Compound	Space group	System	Functional	Result
Ti₂NbCN₂	Imm2, orthorhombic	-	r2SCAN	heat of formation -1.50 eV/atom
Hf₄ZrS₁₀	C2/m, monoclinic	freestanding sheet, 1 monolayer	MACE-MPA-0+D3(BJ) (machine-learned potential)	heat of formation -1.60 eV/atom
CaAl2Si2	-	(11-20) film, about 8 Å thick, with Mg for the outermost Ca	PBE	electron affinity 4.18 eV
GaAlSe₃	Cm, monoclinic	-	PET-MAD-S 1.6+D3(BJ) (machine-learned potential)	bulk elastic modulus 59 GPa